Simulation summary

DFT (PBEsol) run on Sn2Pb2SeS3, 2D slab (remark: doubtful: the cell and its end members may not have kept one structure) finished: ΔE_mix vs. isostructural 2D PbSnS2 and 2D PbSnSe2 = 16.24 meV/atom
PW91 run on SnPbSeS, 2D slab (remark: doubtful: it includes the strain energy of another functional's geometry) finished: ΔE_mix vs. isostructural 2D PbSnS2 and 2D PbSnSe2 = 10.91 meV/atom